compound & case & theory & remark & IP [eV] \\
\hline
Hf2TiS6 & sheet, on the lattice of Hf2ZrS6 & DFT (PBEsol) & - & 6.30 \\
W2Mo2S5Se3 & sheet & hybrid DFT (HSE06) & doubtful & 5.87 \\
MoS2 & nanosheet, biaxial strain ε_∥ = +1.5% & DFT (PBE) & - & 5.82 \\
ordered GeS0.5Se0.5 & nanosheet, uniaxial ε = +1% along the shortest lattice translation & rev-vdW-DF2 & - & 4.61 \\
ordered Hf0.75Ti0.25S0.25Se1.75 & nanosheet, biaxial strain ε_∥ = +4% & DFT (PBE) & - & 5.95 \\
InS & nanosheet, biaxial strain ε_∥ = +2.4% & hybrid DFT (HSE06) & - & 6.78 \\
SnS & sheet, +1.5% biaxial strain in its plane & BLYP & - & 4.29 \\
SnSSe & nanosheet, biaxial strain ε_∥ = -1.2% & hybrid DFT (HSE06) & doubtful & 6.37 \\